Calculated properties

## fluorinated m-HfO2(-111) with 18.3 F/nm², reaction Hf(acnac)3* + F* → Hf vacancy + HfF(acnac)3(g) (acnac = 4-iminopent-2-en-2-olate) at a top Hf atom (originally bonded to 6 F; already out on the surface, 6.3 Å from its lattice site), reconstructed surface, 1.31 nm² cell
RPBE//r2SCAN+rVV10 results
remark: not checked against measurements; crowded by its periodic images; includes a rearrangement of the surface; the surface has many rebuilt forms, and lower ones may exist; the surface is metastable, as it has a lower form
energy change on desorption of the etch product: -0.40 eV

## amorphous oxide of Ga and Zn in the atomic ratio 1:1, O atom (neighbours Ga at 1.83 Å (which has 4 O), Ga at 1.83 Å (4 O), Zn at 2.05 Å (5 O)), pristine, quenched model 1, 1 eV broadening, energies calibrated against the measured ZnO peak
r2SCAN with half a core hole results
remark: not checked against measurements; a learned potential made the glass
O K-edge XAS peak cross-section (1st of 3 peaks): 1.26 Mb
O K-edge XANES peak height (absolute cross section, 2nd of 3 peaks): 1.10 Mb
σ_abs at the 3rd of 3 O K-edge peaks: 0.71 Mb